{"formula": "electron-induced loss of a singly charged bromine cation from gas-phase CrO2Br leaving neutral CrO2 and 2 free electrons", "xc": "B2GP-PLYP-D3(BJ)//ωB97X-D3(BJ)", "remark": "not checked against measurements; spin-contaminated", "thermochemical threshold at 0 K [eV]": 15.18}
{"formula": "Y-doped wurtzite Al0.75Sc0.25N with Y on 8.33% of cation sites", "case": "biaxially strained (-3%) (0001) film, single Al32Sc12Y4N48 SQS, coherent polarization reversal through the layered hexagonal phase", "xc": "DFT-LDA", "spontaneous polarisation along c, taken as half the switched charge [μC/cm²]": 127.6}
{"formula": "the aqueous cleavage of the Si-O bond of SiF3-OB(OH)2 (a cluster model of borosilicate glass) by HF with H3O⁺", "case": "3 further explicit waters, etchant at 1 mol/L, its parts already together, associative path", "xc": "PBE0-D3(BJ)/SMD//B3LYP-D4", "remark": "this method missed its lab check; a structure keeps a stray imaginary mode", "relative Gibbs energy of TS2 (Si-O formation and H transfer, 25 °C, separated reactants = 0) [kJ mol⁻¹]": 38.3}
{"formula": "an isolated pair of neutral Ti and Sr atoms", "case": "lowest electronic state found, spin-unrestricted", "xc": "scalar-relativistic r2SCAN", "twice the total spin projection (2S_z) at 2 Å": 4}
{"formula": "a-Si3N4 with 4.3 NH2/nm² and 4.3 NH/nm²", "case": "reaction N-H* + ZrCl4 → N-ZrCl3* + HCl, in-plane cell area 1.16 nm², pressure of the gas 10 Pa", "xc": "transition-state theory on rev-vdW-DF2//r2SCAN+rVV10", "remark": "not checked against measurements; its edge-sharing tetrahedra may be unusually reactive; one patch of a glass that a learned potential made; the slab has a lower form; with estimated vibrations", "−k_B d ln k_des/d(1/T) of the gaseous product at 250 °C [eV]": 0.36, "log10 k in s⁻¹ for the product desorption step at 250 °C": 11.9}
{"formula": "Zr5ZnSb3", "sg": "P63/mcm", "case": "r2SCAN structure", "xc": "PBEsol + Boltzmann transport with a constant relaxation time", "remark": "the same calculation in r2SCAN missed its lab check on Hall coefficients for a constant mean free path", "ordinary low-field Hall coefficient R_H for B ∥ a at 295 K (negative for electrons) [×10⁻¹⁰ m³/C]": 4.80, "initial slope dρ_H/dB of the ordinary Hall resistivity at 295 K for B ∥ c (negative if electron-like) [×10⁻¹⁰ m³/C]": -20.7, "direction-averaged ordinary low-field Hall coefficient R_H at 295 K (negative for electrons) [×10⁻¹⁰ m³/C]": -3.71}
{"formula": "gas-phase reaction Ti(CH3)2Cp2 → Ti(CH3)Cp2 + CH3", "xc": "a collision-limit estimate on ωB97M(2)//PBE0-D3(BJ) with Lindemann falloff", "remark": "not checked against measurements", "log k upper limit (base 10, k in s⁻¹) at 300 °C and 100 Pa N2": 1.9}
{"formula": "gaseous B(vinyl)3", "case": "name: trivinylborane", "xc": "ωB97M-V//ωB97X-D3(BJ)", "remark": "not checked against measurements", "ionization energy without geometry relaxation [eV]": 9.78, "adiabatic ionization potential [eV]": 8.95, "vertical EA [eV]": 0.42, "adiabatic electron affinity (AEA) [eV]": 0.63, "first VDE of the corresponding monoanion [eV]": 0.66}